Ba5Ca (P4/mmm), (101) slab, 13.7 Å film by r2SCAN meta-GGA → mean distance to the nearest neighbour 4.218 Å, distance between the film's outermost nuclei 12.68 Å, shortest distance between two atoms 4.097 Å
AuIn4Rh, (101)-oriented film, about 7 Å thick ({111} on the underlying cubic axes), with Al for the outermost In by DFT (PBEsol) → mean distance to the nearest neighbour 2.614 Å, height between the outermost atoms 5.201 Å, distance from a replaced site to the nearest atom of the rest of the film 2.467 Å
AuPtRhTi (I-4m2), (100) slab, 9.9 Å film by r2SCAN meta-GGA → mean distance to the nearest neighbour 2.695 Å, distance between the film's outermost nuclei 8.319 Å, shortest distance between two atoms 2.622 Å
Sr2HfZrO6 (P4/m) by DFT (PBEsol) (remark: doubtful) → mean distance to the nearest neighbour 2.176 Å
CSi2Sn (Fmm2), (100) slab, 16.5 Å film by r2SCAN meta-GGA → mean distance to the nearest neighbour 1.962 Å, distance between the film's outermost nuclei 15.35 Å, shortest distance between two atoms 1.788 Å
SV (P-6m2), (11-20) slab, 7.8 Å film by DFT (PBEsol) → mean distance to the nearest neighbour 2.325 Å, distance between the film's outermost nuclei 6.568 Å, shortest distance between two atoms 2.303 Å
Y2CI2 (P-3m1), sheet, 1 layer by HSE06+D3 → mean distance to the nearest neighbour 2.781 Å, height between the outermost atoms 6.913 Å, lattice constant a 3.843 Å
Ca2IrZn6 (P-3m1), (0001) slab, 6.0 Å film by r2SCAN meta-GGA → mean distance to the nearest neighbour 2.690 Å, distance between the film's outermost nuclei 4.015 Å, shortest distance between two atoms 2.581 Å
GaPd2Sc (P6_3/mmc), (11-20) slab, 10.6 Å film by r2SCAN meta-GGA → mean distance to the nearest neighbour 2.604 Å, distance between the film's outermost nuclei 8.488 Å, shortest distance between two atoms 2.536 Å
CKNS, (010)-oriented film, about 13 Å thick, with O for the outermost S by DFT (PBEsol) → mean distance to the nearest neighbour 1.696 Å, height between the outermost atoms 11.66 Å, distance from a replaced site to the nearest atom of the rest of the film 1.219 Å
Ge3Rh5 (Pbam), (100) slab, 5.4 Å film by r2SCAN meta-GGA → mean distance to the nearest neighbour 2.445 Å, distance between the film's outermost nuclei 4.348 Å, shortest distance between two atoms 2.392 Å
CoMn2V3 (P4/mmm), (110) slab, 8.1 Å film by DFT (PBEsol) → mean distance to the nearest neighbour 2.367 Å, distance between the film's outermost nuclei 6.119 Å, shortest distance between two atoms 2.273 Å
CuSc2Y (Cmcm), (110) slab, 12.7 Å film by r2SCAN meta-GGA → mean distance to the nearest neighbour 2.650 Å, distance between the film's outermost nuclei 11.55 Å, shortest distance between two atoms 2.581 Å
O3SiV, (001)-oriented film, about 10 Å thick (on the ordered crystal's own axes), with S for the outermost O by DFT (PBEsol) → mean distance to the nearest neighbour 1.803 Å, height between the outermost atoms 9.865 Å, distance from a replaced site to the nearest atom of the rest of the film 2.093 Å
Al8FeRh2, (001)-oriented film, about 11 Å thick (on the ordered crystal's own axes), with Si for the outermost Al by DFT (PBEsol) → mean distance to the nearest neighbour 2.476 Å, height between the outermost atoms 9.170 Å, distance from a replaced site to the nearest atom of the rest of the film 2.543 Å
MgN2Zn2 (P-3m1), (10-11) slab, 10.2 Å film by HSE06 hybrid DFT → mean distance to the nearest neighbour 2.052 Å, distance between the film's outermost nuclei 9.151 Å, shortest distance between two atoms 1.957 Å